We ran HISS on interstitial O atom in the vicinity of the a-Hf0.5Zr0.5O2/a-SiO2 interface (4.0 Å into the amorphous Hf0.5Zr0.5O2 layer from interface #1, charge-+2 geometry bonded to 3 Hf + 1 O, charge--2 geometry bonded to 1 Hf + 1 Si) (remark: one site in one model; a metastable level in HSE06; the glass itself may hold the carrier; includes a wider rearrangement of the stack; the defect moves or rebonds away from this site; not converged with the cell's size; the same calculation in HSE06 missed its lab check) and found that its +1/0 trap level above the valence band edge of amorphous Hf0.5Zr0.5O2 is 0.47 eV.